DFT results

Within AMSET in r2SCAN with spin-orbit coupling, Rb4Au3Br (No. 229) (temperature: 300, carriers: holes, doping: 19) is found to have an AMSET hole drift mobility at room temperature of 33 cm²/Vs, a Seebeck coefficient calculated with AMSET at room temperature and a hole concentration of 10¹⁹ cm⁻³ of 150 μV/K and a maximum p-type power factor at room temperature from AMSET of 3.3 μW/(cm K²).
Within AMSET without the carriers' screening of phonons (r2SCAN's bands fitted to HSE06's, with spin-orbit coupling), RbGaSb4 (No. 62) (temperature: 300, bands: hse06, carriers: holes, doping: 19) is found to have an AMSET hole drift mobility at room temperature of 127 cm²/Vs, an AMSET-calculated p-type mobility at room temperature along the axis with the second-highest mobility of 112 cm²/Vs, a Fröhlich scattering fraction for holes in the impurity-free crystal at room temperature of 89 %, a polar optical phonon scattering rate of holes in the pure crystal at room temperature of 24.2 per ps, a μ_h (p = 10¹⁹ cm⁻³, 300 K, AMSET) of 65 cm²/Vs and a p-type conductivity at p = 10¹⁹ cm⁻³ and 300 K (AMSET) of 104 S/cm.
Within AMSET without the carriers' screening of phonons (r2SCAN's bands fitted to HSE06's, with spin-orbit coupling), Cu2CdP8 (No. 1) is found to have an AMSET hole drift mobility at room temperature of 121 cm²/Vs, a maximum p-type power factor at room temperature from AMSET of 13.7 μW/(cm K²), a Seebeck coefficient calculated with AMSET at room temperature and a hole concentration of 10¹⁹ cm⁻³ of 278 μV/K, a maximum p-type thermoelectric figure of merit at room temperature (assumed κ_L) of 0.33, an AMSET-calculated p-type mobility at room temperature along the axis with the second-highest mobility of 120 cm²/Vs and a polar optical phonon scattering rate of holes in the pure crystal at room temperature of 27.2 per ps.
Within AMSET without the carriers' screening of phonons (r2SCAN's bands fitted to HSE06's, with spin-orbit coupling), half-Heusler TaCoSn (temperature: 300, bands: hse06, carriers: holes, doping: 19) is found to have an AMSET hole drift mobility at room temperature of 65 cm²/Vs, an AMSET-calculated p-type mobility at room temperature along the axis with the second-highest mobility of 65 cm²/Vs, a Fröhlich scattering fraction for holes in the impurity-free crystal at room temperature of 78 %, a polar optical phonon scattering rate of holes in the pure crystal at room temperature of 18.1 per ps, a μ_h (p = 10¹⁹ cm⁻³, 300 K, AMSET) of 47 cm²/Vs and a p-type conductivity at p = 10¹⁹ cm⁻³ and 300 K (AMSET) of 75 S/cm.
Within AMSET (r2SCAN's bands fitted to HSE06's, with spin-orbit coupling), InGa12AlN14 (P3) is found to have an AMSET hole drift mobility at room temperature of 69 cm²/Vs, a maximum p-type power factor at room temperature from AMSET of 29.4 μW/(cm K²), a Seebeck coefficient calculated with AMSET at room temperature and a hole concentration of 10¹⁹ cm⁻³ of 395 μV/K, a maximum p-type thermoelectric figure of merit at room temperature (assumed κ_L) of 0.51, an AMSET-calculated p-type mobility at room temperature along the axis with the second-highest mobility of 74 cm²/Vs and a polar optical phonon scattering rate of holes in the pure crystal at room temperature of 11.0 per ps.
Within AMSET without the carriers' screening of phonons (r2SCAN's bands fitted to HSE06's, with spin-orbit coupling), half-Heusler LaPdBi (temperature: 300, bands: hse06, carriers: holes, doping: 19) is found to have an AMSET hole drift mobility at room temperature of 971 cm²/Vs, an AMSET-calculated p-type mobility at room temperature along the axis with the second-highest mobility of 971 cm²/Vs, a Fröhlich scattering fraction for holes in the impurity-free crystal at room temperature of 95 %, a polar optical phonon scattering rate of holes in the pure crystal at room temperature of 7.2 per ps, a μ_h (p = 10¹⁹ cm⁻³, 300 K, AMSET) of 505 cm²/Vs and a p-type conductivity at p = 10¹⁹ cm⁻³ and 300 K (AMSET) of 810 S/cm.
MgCdSb4 (F222) (temperature: 300, bands: hse06, carriers: holes, doping: 19) was studied in AMSET without the carriers' screening of phonons (r2SCAN's bands fitted to HSE06's, with spin-orbit coupling), where its AMSET hole drift mobility at room temperature equals 162 cm²/Vs, its AMSET-calculated p-type mobility at room temperature along the axis with the second-highest mobility equals 174 cm²/Vs, its Fröhlich scattering fraction for holes in the impurity-free crystal at room temperature equals 91 %, its polar optical phonon scattering rate of holes in the pure crystal at room temperature equals 26.2 per ps, its μ_h (p = 10¹⁹ cm⁻³, 300 K, AMSET) equals 121 cm²/Vs and its p-type conductivity at p = 10¹⁹ cm⁻³ and 300 K (AMSET) equals 193 S/cm.
Within AMSET in r2SCAN with spin-orbit coupling, HfOS (No. 198) (temperature: 300, carriers: holes, doping: 19) is found to have an AMSET hole drift mobility at room temperature of 35 cm²/Vs, a Seebeck coefficient calculated with AMSET at room temperature and a hole concentration of 10¹⁹ cm⁻³ of 311 μV/K and a maximum p-type power factor at room temperature from AMSET of 21.9 μW/(cm K²).
CsCu3O2 (P-3m1) (temperature: 300, bands: hse06, carriers: holes, doping: 19) was studied in AMSET without the carriers' screening of phonons (r2SCAN's bands fitted to HSE06's, with spin-orbit coupling), where its AMSET hole drift mobility at room temperature equals 4 cm²/Vs, its AMSET-calculated p-type mobility at room temperature along the axis with the second-highest mobility equals 5 cm²/Vs, its Fröhlich scattering fraction for holes in the impurity-free crystal at room temperature equals 99 %, its polar optical phonon scattering rate of holes in the pure crystal at room temperature equals 425.6 per ps, its μ_h (p = 10¹⁹ cm⁻³, 300 K, AMSET) equals 3 cm²/Vs and its p-type conductivity at p = 10¹⁹ cm⁻³ and 300 K (AMSET) equals 5 S/cm.
LiAl3GeSb2 (No. 44) (temperature: 300, carriers: holes, doping: 19) was studied in AMSET in r2SCAN with spin-orbit coupling, where its AMSET hole drift mobility at room temperature equals 502 cm²/Vs, its Seebeck coefficient calculated with AMSET at room temperature and a hole concentration of 10¹⁹ cm⁻³ equals 221 μV/K and its maximum p-type power factor at room temperature from AMSET equals 23.2 μW/(cm K²).
Within AMSET (r2SCAN's bands fitted to HSE06's, with spin-orbit coupling), Ba2ZnSe3 (Pnma) (temperature: 300, bands: hse06, carriers: holes, doping: 19) is found to have an AMSET hole drift mobility at room temperature of 10 cm²/Vs, an AMSET-calculated p-type mobility at room temperature along the axis with the second-highest mobility of 11 cm²/Vs, a Fröhlich scattering fraction for holes in the impurity-free crystal at room temperature of 99 %, a polar optical phonon scattering rate of holes in the pure crystal at room temperature of 198.7 per ps, a μ_h (p = 10¹⁹ cm⁻³, 300 K, AMSET) of 18 cm²/Vs and a p-type conductivity at p = 10¹⁹ cm⁻³ and 300 K (AMSET) of 29 S/cm.
rock-salt BaSe (No. 225) (temperature: 300, bands: hse06, carriers: holes, doping: 19) was studied in AMSET (r2SCAN's bands fitted to HSE06's, with spin-orbit coupling), where its AMSET hole drift mobility at room temperature equals 11 cm²/Vs, its AMSET-calculated p-type mobility at room temperature along the axis with the second-highest mobility equals 11 cm²/Vs, its Fröhlich scattering fraction for holes in the impurity-free crystal at room temperature equals 97 %, its polar optical phonon scattering rate of holes in the pure crystal at room temperature equals 226.0 per ps, its μ_h (p = 10¹⁹ cm⁻³, 300 K, AMSET) equals 26 cm²/Vs and its p-type conductivity at p = 10¹⁹ cm⁻³ and 300 K (AMSET) equals 41 S/cm.